r²SCAN ΔSCF on r²SCAN+rVV10 geometries predicts that a surface In atom (bonded to 5 O, and to Cl of the adsorbate; 1.1 Å below the adsorbate-free surface's top heavy atom; one of 3 alike) beside reacted HfCl4 (split into Cl3Hf (on In and O) and Cl (on In)) on bixbyite In2O3 exposing an adsorbate-free (111) plane (coverage 0.56 per nm²) (remark: its lab check passed, but had no case like this; other products may be lower) has an In 3d5/2 CLS relative to the substrate component of 0.47 eV, an initial-state contribution to the substrate-referenced indium 3d5/2 binding-energy shift of 0.43 eV and a final-state contribution to the In 3d5/2 core-level shift relative to the substrate peak of 0.04 eV.
r²SCAN ΔSCF on r²SCAN+rVV10 geometries predicts that a surface In atom (bonded to 3 P, and to N of the adsorbate; 0.3 Å below the adsorbate-free surface's top heavy atom) beside intact adsorbed HfCp(NMe2)3 on bare, unpassivated (110) InP (coverage 0.68 per nm²) (remark: its lab check passed, but had no case like this) has an In 3d5/2 CLS relative to the substrate component of -0.10 eV, an initial-state contribution to the substrate-referenced indium 3d5/2 binding-energy shift of -0.28 eV and a final-state contribution to the In 3d5/2 core-level shift relative to the substrate peak of 0.18 eV.